Computed values

the monoclinic C₁₂H₈Ag₂FeN₈(0 0 1) surface (#15) (terminated by a half layer of Ag over CH, from the bulk band edges) was studied in HSE06 hybrid DFT, where its electron affinity equals 2.79 eV. the monoclinic HfS₃(1 0 1̄) surface (#11) (terminated by a half layer of S over Hf, a half layer of S and S, from the bulk band edges) was studied in HSE06 hybrid DFT, where its electron affinity equals 4.29 eV.